Within r2SCAN+U, orthorhombic Ir1 Mn1 Ni2 O8 (Cmmm) is found to have a ΔE_f of -1.09 eV per atom.
orthorhombic C1 Cr2 (Pbcn) was studied in r²SCAN, where its ΔE_f equals 0.00 eV per atom.
Within r²SCAN, rhombohedral Ba1 S8 Ti4 (R-3m) is found to have a ΔE_f of -1.74 eV per atom.
Within r2SCAN+rVV10, Na3NpPu2Te6 (C2/m) is found to have a ΔE_f of -1.36 eV per atom.
Within r2SCAN+rVV10, Tl2BaPaCl8 (Pmmm) is found to have a ΔE_f of -2.09 eV per atom.
Within r²SCAN, monoclinic F2 H3 K5 (C2/m) is found to have a ΔE_f of -1.34 eV per atom.
Within r²SCAN, cubic Co1 Fe1 Nb6 (Pm-3) is found to have a ΔE_f of 0.01 eV per atom.
La3AgIn3Ge2 (P-62m) was studied in r²SCAN, where its ΔE_f equals -0.71 eV per atom.
monoclinic Cr1 Mo4 V8 (C2/m) was studied in r²SCAN, where its ΔE_f equals -0.07 eV per atom.
Within r²SCAN, orthorhombic C2 Ge1 Ti4 (Cmcm) is found to have a ΔE_f of -0.88 eV per atom.
triclinic BaRe2O8·H2O (P-1) was studied in r²SCAN, where its ΔE_f equals -1.96 eV per atom.
Within r²SCAN, orthorhombic B2 Eu1 Os1 Rh1 (F222) is found to have a ΔE_f of -0.57 eV per atom.
trigonal Mn5 Se8 (P-3m1) was studied in r²SCAN, where its ΔE_f equals -0.73 eV per atom.
tetragonal Ni9 Pt1 Ti2 (P4/mmm) was studied in r²SCAN, where its ΔE_f equals -0.29 eV per atom.
Within r²SCAN, CuAu4Zn3 (I4/mmm) is found to have a ΔE_f of -0.19 eV per atom.
Within r2SCAN+U+rVV10, monoclinic Br6 Cu2 Mn1 (C2/c) is found to have a ΔE_f of -0.65 eV per atom.
Within r²SCAN, Na4TlRh3O8 (R-3m) is found to have a ΔE_f of -1.29 eV per atom.
tetragonal Br1 Cl5 Ti1 Tl2 (I4mm) was studied in r2SCAN+rVV10, where its ΔE_f equals -1.60 eV per atom.
rhombohedral Ca2 Mg1 Zn16 (R3m) was studied in r²SCAN, where its ΔE_f equals -0.21 eV per atom.
Ca2Sc2Pb2O (I4/mmm) was studied in r²SCAN, where its ΔE_f equals -1.48 eV per atom.
Within r2SCAN+rVV10, monoclinic Rb3 Te4 U1 (P2/c) is found to have a ΔE_f of -1.14 eV per atom.
Within r²SCAN, SrIr2Si2 (P4/nmm) is found to have a ΔE_f of -0.89 eV per atom.
Within r²SCAN, tetragonal Co1 Nb1 Ru2 (P4/mmm) is found to have a ΔE_f of -0.11 eV per atom.
Within r²SCAN, Cu3SnSe2S2 (C2) is found to have a ΔE_f of -0.39 eV per atom.
monoclinic Ag1 Rb3 Se6 U2 (C2/m) was studied in r2SCAN+rVV10, where its ΔE_f equals -1.38 eV per atom.
tetragonal Nb5 Sn2 V1 (P-4m2) was studied in r²SCAN, where its ΔE_f equals -0.20 eV per atom.
Within r²SCAN, La2YAu (P4mm) is found to have a ΔE_f of -0.45 eV per atom.
PaC2 (I4/mmm) was studied in r²SCAN, where its ΔE_f equals -0.38 eV per atom.
Within r²SCAN, tetragonal Mn1 Nb2 Rh9 (P4/mmm) is found to have a ΔE_f of -0.46 eV per atom.
Within r2SCAN+rVV10, orthorhombic I4 O3 Pr4 (Pmm2) is found to have a ΔE_f of -2.64 eV per atom.
monoclinic Co1 O5 S1 (C2/c) was studied in r2SCAN+U, where its ΔE_f equals -1.12 eV per atom.
Within r2SCAN+rVV10, monoclinic C16H18O2 (C2/c) is found to have a ΔE_f of -0.14 eV per atom.